DFT results

* aqueous [Ca(C2H4NO2)(H2O)5]⁺, pentagonal bipyramidal, singlet, ligand bound by 2 carboxyl O; ligand, in any protonation state: glycinate: ωB97M-V/SMD//B3LYP-D4 with no outer waters HOMO energy level (E_HOMO) -9.308 eV, energy of the lowest unoccupied molecular orbital (which may be diffuse) 0.390 eV, gas-to-solution transfer energy (continuum solvent model) -341.4 kJ/mol, dipole moment in the center-of-mass frame 15.10 D